Simulation summary

Q: What does r²SCAN+rVV10 give for bis(ethylcyclopentadienyl)ruthenium adsorbed on a full inhibitor layer of butanethiol (bound by BuSH → C4H9S* + ½ H2; 5.7 per nm²) on Ru(0001) (clean surface) (1.57 nm² cell) (remark: not checked against measurements)?
A: The molecular adsorption energy (negative if bound) is -0.57 eV.

Q: What does rev-vdW-DF2//r²SCAN+rVV10 give for bis(ethylcyclopentadienyl)ruthenium adsorbed on a full inhibitor layer of trimethoxy(propyl)silane (bound by Si(nPr)(OMe)3 + H* → SiC5H13O2* + CH4O; 2.8 per nm²), less one molecule per cell, on non-crystalline SiO$_{2}$ with 4.1 surface OH groups per square nanometer (1.45 nm² cell) (remark: not checked against measurements; one patch of a glass that a learned potential made; the slab has a lower form)?
A: The molecular adsorption energy (negative if bound) is -0.75 eV.

Task: estimate the HSE06-D3(BJ)//r²SCAN+rVV10 result for bis(dimethylamino)dimethylsilane adsorbed on non-crystalline Al$_{2}$O$_{3}$ with 7.2 surface OH groups per square nanometer (1.11 nm² cell) (remark: not checked against measurements; one patch of a glass that a learned potential made; the slab has a lower form).
Answer: molecular adsorption energy (negative if bound) -1.40 eV

Task: estimate the HSE06-D3(BJ)//r²SCAN+rVV10 result for tetrakis(dimethylamido)hafnium adsorbed on a full inhibitor layer of 1,2,4-triazole (bound by triazole + OH* → C2H2N3* + H2O; 4.2 per nm²), less one molecule per cell, on amorphous HfO2 with 6.7 OH per nm² (1.19 nm² cell) (remark: not checked against measurements; one patch of a glass that a learned potential made).
Answer: molecular adsorption energy (negative if bound) -1.22 eV

Q: What does optB88-vdW//r²SCAN+rVV10 give for tricarbonyl(trimethylenemethane)ruthenium adsorbed on a full inhibitor layer of benzoic acid (bound by PhCOOH + NH2* → C7H5O2* + NH3; 4.3 per nm²) on amorphous Si3N4 with 4.3 NH2 and 4.3 NH per nm² (1.16 nm² cell) (remark: not checked against measurements; one patch of a glass that a learned potential made; the slab has a lower form)?
A: The molecular adsorption energy (negative if bound) is -0.67 eV.

Task: estimate the optB88-vdW//r²SCAN+rVV10 result for TaCl5 adsorbed on a full inhibitor layer of (dimethylamino)trimethylsilane (bound by SiMe3(NMe2) → SiC5H14N* + ½ H2; 2.0 per nm²) on W(110) (clean surface) (1.48 nm² cell) (remark: not checked against measurements; it binds more strongly between the inhibitors).
Answer: molecular adsorption energy (negative if bound) -0.83 eV

Q: What does optB88-vdW//r²SCAN+rVV10 give for bis(ethylcyclopentadienyl)ruthenium adsorbed on a full inhibitor layer of butanethiol (bound by BuSH → C4H9S* + ½ H2; 6.1 per nm²) on Cu(111) (clean surface) (1.48 nm² cell) (remark: not checked against measurements)?
A: The molecular adsorption energy (negative if bound) is -0.65 eV.

Task: estimate the optB88-vdW//r²SCAN+rVV10 result for Mo(CO)6 adsorbed on a full inhibitor layer of HCOOH (bound by HCOOH → CHO2* + ½ H2; 7.2 per nm²), less one molecule per cell, on Mo(110) (clean surface) (1.54 nm² cell) (remark: not checked against measurements).
Answer: molecular adsorption energy (negative if bound) -0.91 eV

Task: estimate the r²SCAN+rVV10 result for MoCl5 adsorbed on TiN(111) surface with a full O monolayer at bulk-continuation N sites, one in three O present as O-H (0.93 nm² cell) (remark: not checked against measurements; includes a rearrangement of the surface).
Answer: molecular adsorption energy (negative if bound) -2.29 eV

Q: What does r²SCAN+rVV10 give for butylphosphonic acid adsorbed on OH-terminated a-WO$_{3}$ (4.1 OH/nm²) as a model for tungsten native oxide (1.46 nm² cell) (remark: not checked against measurements; one patch of a glass that a learned potential made)?
A: The molecular adsorption energy (negative if bound) is -1.66 eV.

Task: estimate the optB88-vdW//r²SCAN+rVV10 result for tricarbonyl(2,3-dimethylbutadiene)ruthenium adsorbed on Pt(111) (clean surface) (1.07 nm² cell) (remark: not checked against measurements; its electronic state is in doubt; the adsorbed molecule has a nearly broken bond).
Answer: molecular adsorption energy (negative if bound) -2.44 eV